Calculated properties

HfMoPt4Si6 [Pm, #6] by HSE06 → density of states within about 0.4 eV of the Fermi level 0.216 states/eV per atom
Ni [Fm-3m], neutral Ni vacancy, 27-atom cell by PBEsol → density of states within about 0.4 eV of the Fermi level 1.549 states/eV per atom, spin polarisation near the Fermi level -63.87 %, net spin moment of the cell 16.11 μB, largest spin moment on one atom 0.654 μB
La2Pt4ZnGa3 [P-4m2], neutral Pt vacancy (site 3 of 3), 30-atom cell by r²SCAN → density of states within about 0.4 eV of the Fermi level 0.605 states/eV per atom
RuPt2NiAl4 [I4/mmm], neutral Ru-on-Ni antisite, 32-atom cell by r²SCAN → density of states within about 0.4 eV of the Fermi level 0.293 states/eV per atom